When hexagonal LiBaAs (P6₃/mmc, no. 194) is calculated with GGA-PBEsol, the elastic Debye temperature is 277.5 K.

We ran GGA-PBEsol on rhombohedral ScBiS₃ (R3c, no. 161) and found that its elastic Debye temperature is 261.8 K.